## cubic SnIn3 (space group No. 221), neutral tin on the indium site, supercell size: 32 atoms, chemical potential limit: In-rich
DFT (r2SCAN) results
remark: doubtful
defect formation enthalpy ΔHf: -0.2 eV

## MgY2HfO6 (space group R3), neutral Y-on-Hf antisite, 40-atom cell, from the pure elements
DFT (PBEsol) results
defect formation enthalpy ΔHf: 3.4 eV

## MgLaSn (space group P4/nmm), neutral C interstitial, 24-atom cell, from the pure elements
mBEEF results
remark: doubtful: it includes the strain energy of another functional's geometry
defect formation enthalpy ΔHf: 0.9 eV

## rhombohedral Zn4Cd3Se7 (space group No. 146), neutral oxygen interstitial, relative to the pure elements, supercell of 28 atoms
MACE-MPA-0+D3(BJ) (machine-learned potential) results
defect formation enthalpy ΔHf: -0.1 eV

## rhombohedral CaB2NbO6 (space group No. 148), neutral boron self-interstitial, relative to the pure elements, supercell of 40 atoms
OFR2 results
remark: doubtful: it includes the strain energy of another functional's geometry
defect formation enthalpy ΔHf: 1.1 eV

## tetragonal Sn7Rh5 (space group No. 107), neutral tin on the rhodium site (10-fold site), supercell size: 36 atoms, chemical potential limit: Sn-rich
DFT (r2SCAN) results
defect formation enthalpy ΔHf: 1.2 eV

## rhombohedral PdLi2TeO6 (space group No. 146), neutral palladium self-interstitial, relative to the pure elements, supercell of 40 atoms
DFT (PBEsol) results
defect formation enthalpy ΔHf: 3.3 eV

## monoclinic Sn6InCu3Au2 (space group No. 8), neutral missing tin atom (next to 2 Au, 3 Cu, 1 In and 3 Sn), relative to the pure elements, supercell of 36 atoms
DFT (PBEsol) results
defect formation enthalpy ΔHf: 0.3 eV

## trigonal Ga7InTe2Se6 (space group No. 156), neutral hydrogen interstitial, relative to the pure elements, supercell of 48 atoms
HSE06+D3(BJ) results
remark: doubtful: it includes the strain energy of another functional's geometry
defect formation enthalpy ΔHf: 1.9 eV

## RuCo2CuAl4 (space group P4/mmm), neutral Ru vacancy, 32-atom cell, from the pure elements
DFT (r2SCAN) results
defect formation enthalpy ΔHf: 2.1 eV

## rhombohedral Al2Ga2N3P (space group No. 160), neutral nitrogen on the phosphorus site, relative to the pure elements, supercell of 32 atoms
DFT (LDA) results
remark: doubtful: it includes the strain energy of another functional's geometry
defect formation enthalpy ΔHf: -1.6 eV

## monoclinic VNb3Ta4C8 (space group No. 10), neutral carbon self-interstitial, relative to the pure elements, supercell of 32 atoms
DFT (LDA) results
remark: doubtful: it includes the strain energy of another functional's geometry
defect formation enthalpy ΔHf: 3.5 eV

## monoclinic MnMo6Te6 (space group No. 12), neutral tellurium on the molybdenum site (site 2 of 3), relative to the pure elements, supercell of 26 atoms
hybrid DFT (HSE06) results
remark: not the ground state; doubtful: it includes the strain energy of another functional's geometry
defect formation enthalpy ΔHf: 2.9 eV

## trigonal Ga2Pt2ScCa (space group No. 164), neutral scandium on the platinum site, relative to the pure elements, supercell of 36 atoms
DFT (r2SCAN) results
defect formation enthalpy ΔHf: 2.6 eV

## trigonal Pd2LaBaAs2 (space group No. 164), neutral missing barium atom, relative to the pure elements, supercell of 24 atoms
DFT (PBEsol) results
defect formation enthalpy ΔHf: 4.2 eV

## hexagonal ZrSe2 (space group No. 194), neutral missing zirconium atom (site 2 of 2), supercell size: 36 atoms, chemical potential limit: Se-rich
MACE-MPA-0+D3(BJ) (machine-learned potential) results
remark: doubtful
defect formation enthalpy ΔHf: 1.1 eV

## tetragonal AlPt4Mg2Si3 (space group No. 115), neutral missing platinum atom (site 1 of 3), relative to the pure elements, supercell of 40 atoms
DFT (LDA) results
remark: doubtful: it includes the strain energy of another functional's geometry
defect formation enthalpy ΔHf: 2.0 eV

## tetragonal Ir2CaSrSi2 (space group No. 99), neutral missing strontium atom, relative to the pure elements, supercell of 24 atoms
OFR2 results
remark: doubtful: it includes the strain energy of another functional's geometry
defect formation enthalpy ΔHf: 2.5 eV

## orthorhombic MoZrSi4C6 (space group No. 25), neutral missing silicon atom (site 2 of 4), relative to the pure elements, supercell of 48 atoms
DFT (r2SCAN) results
defect formation enthalpy ΔHf: 5.5 eV

## Sr2Pd4P3Sb (space group P-4m2), neutral Pd vacancy (site 3 of 3), 30-atom cell, from the pure elements
DFT (PBEsol) results
defect formation enthalpy ΔHf: 0.8 eV

## rhombohedral ZnCu2O4 (space group No. 160), neutral missing copper atom (6-fold site), relative to the pure elements, supercell of 28 atoms
GAM results
remark: doubtful: it includes the strain energy of another functional's geometry
defect formation enthalpy ΔHf: 3.6 eV

## double perovskite NbCoSr2O6 (space group No. 225), neutral niobium on the cobalt site, relative to the pure elements, supercell of 40 atoms
mBEEF results
remark: doubtful: it includes the strain energy of another functional's geometry
defect formation enthalpy ΔHf: -2.0 eV

## ZrTiSn2Se8 (space group P3m1), neutral Sn vacancy (site 2 of 2), 48-atom cell, from the pure elements
BEEF-vdW results
remark: doubtful: it includes the strain energy of another functional's geometry
defect formation enthalpy ΔHf: 3.8 eV

## Cd2OS (space group P3m1), neutral O vacancy, 36-atom cell, from the pure elements
r2SCAN+D4 results
defect formation enthalpy ΔHf: 2.8 eV

## monoclinic Zn5MgS4Se2 (space group No. 8), neutral copper interstitial, relative to the pure elements, supercell of 24 atoms
hybrid DFT (HSE06) results
remark: doubtful: it includes the strain energy of another functional's geometry
defect formation enthalpy ΔHf: 3.0 eV

## tetragonal Cu4Mg2Ca (space group No. 139), neutral missing calcium atom, relative to the pure elements, supercell of 28 atoms
rVV10 results
remark: doubtful: it includes the strain energy of another functional's geometry
defect formation enthalpy ΔHf: 2.6 eV

## triclinic Al4In2N3P3 (space group No. 1), neutral missing aluminum atom (site 1 of 4), relative to the pure elements, supercell of 24 atoms
PET-OMAD-S (machine-learned potential) results
defect formation enthalpy ΔHf: 0.5 eV

## tetragonal AlZn2Ag9 (space group No. 123), neutral silver on the zinc site, relative to the pure elements, supercell of 24 atoms
DFT (PBEsol) results
defect formation enthalpy ΔHf: 0.1 eV

## Hf2TaSSe5, neutral Hf vacancy (next to 2 S and 4 Se) in a sheet, 27-atom cell, from the pure elements
optB88-vdW results
remark: doubtful: it includes the strain energy of another functional's geometry
defect formation enthalpy ΔHf: 5.1 eV

## Ti2ZnSb3 (space group P-4m2), neutral Ti vacancy, 24-atom cell, from the pure elements
MACE-MPA-0 (machine-learned potential) results
defect formation enthalpy ΔHf: 2.0 eV

## monoclinic Al4Ti8C3N (space group No. 10), neutral missing aluminum atom (site 2 of 2), relative to the pure elements, supercell of 32 atoms
PET-OMat-S (machine-learned potential) results
defect formation enthalpy ΔHf: 2.6 eV

## triclinic SnPb2SeTe2 (space group No. 1), neutral missing selenium atom (next to 4 Pb and 2 Sn), relative to the pure elements, supercell of 24 atoms
hybrid DFT (HSE06) results
remark: doubtful: it includes the strain energy of another functional's geometry
defect formation enthalpy ΔHf: 2.4 eV